Within r2SCAN+rVV10, a surface Ru atom (bonded to 9 Ru, and to B and Cl of the adsorbate; 0.1 Å above the adsorbate-free surface's top heavy atom; one of 2 alike) beside reacted BCl3 (split into BCl2 (on Ru) and Cl (on Ru)) on bare Ru(0001) (coverage 0.99 per nm²) (remark: other products may be lower) is found to have a shortest bond length Ru-Ru of 2.60 Å, a longest bond length Ru-Ru of 2.80 Å, a bond length Ru-B (to the adsorbate) of 2.26 Å and a bond length Ru-Cl (to the adsorbate) of 2.48 Å.